formula & symmetry & case & method & result & experiment \\
\hline
Bi2Se2S & Pnma & - & r2SCAN & density 7.19 g/cm³; energy above competing phases 16 meV/atom; cohesive energy 2.93 eV/atom & - \\
potassium thallium bismuth telluride KTlBi2Te4 & R-3m & - & r2SCAN+rVV10 & density 6.84 g/cm³; energy above competing phases 1 meV/atom; cohesive energy 2.83 eV/atom & - \\
sodium niobium oxide NaNbO2 & P-6m2 & - & r2SCAN & density 5.61 g/cm³; cohesive energy 5.75 eV/atom & - \\
intermetallic YRh5 & P6/mmm & - & r2SCAN & density 10.04 g/cm³; energy above competing phases 79 meV/atom; cohesive energy 5.52 eV/atom; states at Fermi level 1.17 per eV per atom & - \\
tungsten iridium boride W2IrB2 & Pnnm & - & r2SCAN & density 17.18 g/cm³; energy above competing phases 55 meV/atom; cohesive energy 7.41 eV/atom; states at Fermi level 0.39 per eV per atom & - \\
In2BeGeN4 & I-4 & - & r2SCAN+rVV10 & density 6.39 g/cm³; energy above competing phases 71 meV/atom; cohesive energy 4.47 eV/atom & - \\
intermetallic Cu3In & I4/mmm & - & r2SCAN+rVV10 & density 9.31 g/cm³; energy above competing phases 43 meV/atom; cohesive energy 3.76 eV/atom; states at Fermi level 0.26 per eV per atom & - \\
Zn4B6O12S & I-43m & - & r2SCAN & density 4.13 g/cm³; energy above competing phases -28 meV/atom; cohesive energy 5.74 eV/atom & - \\
HgIn4P5 & I-4 & - & r2SCAN+rVV10 & density 5.35 g/cm³; energy above competing phases 108 meV/atom; cohesive energy 3.08 eV/atom; states at Fermi level 0.34 per eV per atom & - \\
SiTe2O8 & P2_1 & - & r2SCAN+rVV10 & density 5.87 g/cm³; energy above competing phases 118 meV/atom; cohesive energy 4.42 eV/atom & - \\
TiNF & P4/nmm & - & r2SCAN+rVV10 & density 3.93 g/cm³; energy above competing phases 38 meV/atom; cohesive energy 6.07 eV/atom & - \\
scandium beryllium carbide Sc2Be4C5 & P-3m1 & spin-paired calculation & r2SCAN & density 2.95 g/cm³; cohesive energy 5.87 eV/atom & - \\
strontium calcium magnesium telluride Sr5Ca4MgTe10 & P-1 & - & r2SCAN & density 4.59 g/cm³; energy above competing phases 27 meV/atom; cohesive energy 3.96 eV/atom & - \\
intermetallic Mg2InGa4 & Imm2 & - & r2SCAN & density 5.27 g/cm³; energy above competing phases 19 meV/atom; cohesive energy 2.57 eV/atom; states at Fermi level 0.24 per eV per atom & - \\
rhodium germanide Rh5Ge3 & Pbam & - & r2SCAN & density 10.72 g/cm³; energy above competing phases 25 meV/atom; cohesive energy 5.33 eV/atom; states at Fermi level 0.61 per eV per atom & density 11 g/cm³ (orthorhombic, X-ray) \\
copper gold tantalum telluride Cu3Au3Ta2Te8 & R3m & - & r2SCAN & density 7.83 g/cm³; energy above competing phases 8 meV/atom; cohesive energy 3.79 eV/atom & - \\
CsCuScTe3 & Cmcm & - & optB86b-vdW & density 5.45 g/cm³; energy above competing phases 5 meV/atom; states at Fermi level 0.40 per eV per atom & - \\
W7GeSi4 & P4/nmm & - & r2SCAN & density 13.99 g/cm³; energy above competing phases 51 meV/atom; cohesive energy 6.63 eV/atom; states at Fermi level 0.32 per eV per atom & - \\
Be3SiO5 & P-1 & - & r2SCAN & density 2.70 g/cm³; energy above competing phases 68 meV/atom; cohesive energy 6.28 eV/atom & - \\
manganese gallium germanide MnGa2Ge & P4_2/mnm & - & r2SCAN & density 6.82 g/cm³; energy above competing phases 127 meV/atom; cohesive energy 3.21 eV/atom & - \\
Sb2TeS2 & Pm & - & r2SCAN+rVV10 & density 5.21 g/cm³; cohesive energy 3.07 eV/atom & - \\
CaMgPd2Cu4Au2Bi2 & Cm & - & r2SCAN & density 10.51 g/cm³; energy above competing phases 140 meV/atom; cohesive energy 3.50 eV/atom; states at Fermi level 0.243 per eV per atom & - \\
CaMg2Bi2 & P-3m1 & - & r2SCAN & density 5.59 g/cm³; energy above competing phases -92 meV/atom; cohesive energy 2.72 eV/atom & density 5.8 g/cm³ (Al2CaSi2 type, direct density measurement) \\
thallium bismuth oxide TlBiO2 & Cm & - & rev-vdW-DF2 & density 9.88 g/cm³; energy above competing phases 89 meV/atom & - \\